{"formula": "EuTe (001)", "sg": "Fm-3m", "case": "film thickness 9.6 Å", "xc": "DFT (LDA)", "remark": "doubtful: it includes the strain energy of another functional's geometry", "specific surface energy [J m⁻²]": 0.49}
{"formula": "Si2CGe (11-20)", "sg": "P3m1", "case": "film thickness 8.7 Å", "xc": "PET-OMAD-S (machine-learned potential)", "specific surface energy [J m⁻²]": 0.50}
{"formula": "CuNiCo (010)", "sg": "Imm2", "case": "film thickness 5.4 Å", "xc": "PET-OMat-S (machine-learned potential)", "specific surface energy [J m⁻²]": 2.20}
{"formula": "VNb2HfC4 (11-20)", "sg": "R3m", "case": "film thickness 4.7 Å", "xc": "DFT (PBEsol)", "remark": "doubtful: it includes the strain energy of another functional's geometry", "specific surface energy [J m⁻²]": 3.61}